Simulation summary

compound, space group, system, method, remark, result
amorphous Al2O3 with 7.2 F per nm², -, "I atom (bonded to Si, and to Al of the surface) of intact adsorbed SiH2I2, coverage 0.90 per nm²", r2SCAN on r2SCAN+rVV10 geometries, "one small patch, and a learned potential made the glass; the surface is metastable, as it has a lower form", "Bader atomic charge q(I) in the electronic ground state -0.54 e; I Bader charge (core-hole state, incl. hole charge) 0.12 e; number of electrons gained by the adsorbate on core-hole formation from Bader analysis, which overestimates the charge transfer 0.11"
RhAl, Pm-3m, "I trapped at a vacancy of Al, I next to 8 Rh and 6 Al", r2SCAN meta-GGA, -, Bader charge on I 0.02 e; iodine atomic volume V from Bader partitioning 17.9 Å^3
a-SiO2 (4.1 OH/nm²), -, "I atom (in GeI2; bonded to Ge; one of 2 alike) of the adsorbed product of the step O-H* + O-GeI3* → (O)2GeI2* + HI (earlier: GeI4 binds at O-H and loses I as HI), coverage = 0.69/nm2", r2SCAN on r2SCAN+rVV10 geometries, "one small patch, and a learned potential made the glass; the surface is metastable, as it has a lower form; the product may have lower forms", "Bader atomic charge q(I) in the electronic ground state -0.21 e; I Bader charge (core-hole state, incl. hole charge) 0.32 e; number of electrons gained by the adsorbate on core-hole formation from Bader analysis, which overestimates the charge transfer 0.21; peak-to-peak variation of the initial-state iodine 3d5/2 shift among like atoms 0.29 eV"
hydroxylated (-111) face of monoclinic-phase HfO2 bearing 2.3 terminal and 2.3 bridging OH groups per square nanometer, -, "I atom (in I3Si; bonded to Si, and to Hf of the surface) of reacted SiI4 (split into I3Si (on Hf and O) and I (on Hf)), coverage = 0.76/nm2", r2SCAN on r2SCAN+rVV10 geometries, other products may be lower, "Bader atomic charge q(I) in the electronic ground state -0.49 e; I Bader charge (core-hole state, incl. hole charge) 0.09 e; number of electrons gained by the adsorbate on core-hole formation from Bader analysis, which overestimates the charge transfer 0.19"
Pd, Fm-3m, "interstitial I, another low site, I next to 7 Pd, 1.79 Å from the nearest ideal Pd site", r2SCAN meta-GGA, "run without spin, though r2SCAN would give the crystal moments", Bader charge on I 0.67 e; iodine atomic volume V from Bader partitioning 15.8 Å^3
clean monoclinic ZrO2(-111) surface, -, "I atom (bonded to Si, and to Zr of the surface) of intact adsorbed SiH2I2, coverage = 0.75/nm2", r2SCAN on r2SCAN+rVV10 geometries, "partly dissociated, with a bond stretched by over 18%; at best metastable, as a reacted form is lower", "Bader atomic charge q(I) in the electronic ground state -0.60 e; I Bader charge (core-hole state, incl. hole charge) 0.09 e; number of electrons gained by the adsorbate on core-hole formation from Bader analysis, which overestimates the charge transfer 0.18"